Simulation summary

Q: What does TASK give for interstitial H near the interface of amorphous SiO2 on β-Ga2O3(-201) (1.5 Å into the amorphous SiO2 from interface 2, bonded to 1 O at charge +1, bonded to 1 Ga at charge -1) (remark: one site in one model; the same calculation in HSE06 missed its lab check)?
A: The transition level above valence band of β-Ga2O3 (+1/-1) is 2.90 eV.